First-principles data

With r2SCAN, we obtain for YZnPO (#129) a volume per atom of 16.3 Å³/atom.
Calculations on Li3SbS4 (#215) (+1% biaxial strain parallel to (001), zero out-of-plane strain) with r2SCAN yield a mean nearest-neighbour distance of 2.394 Å, a minimum first-shell distance around Sb of 2.358 Å and a maximum distance from Sb to its first-shell neighbors of 2.358 Å.
Calculations on LaMnGa intermetallic (#129) with r2SCAN (remark: not the ground state; doubtful) yield a lowest zone-center optical phonon frequency (negative if imaginary) of 92.79 cm-1.
Calculations on TaW3 intermetallic (#71) ((001)-plane biaxial strain: +1%) with EAM (force field) yield a volume per atom of 16.5 Å³/atom.